hybrid DFT (HSE06) run on C6H5NO7PbS in P-1 finished: calculated band gap = 2.89 eV
hybrid DFT (HSE06) run on La2HgO2S2 in P42/nmc finished: calculated band gap = 2.64 eV
hybrid DFT (HSE06) run on Na2Ce3Br8 in P1 finished: calculated band gap = 0.72 eV
DFT (r2SCAN) run on KAg2Cd2F7 in Imm2 finished: calculated band gap = 1.19 eV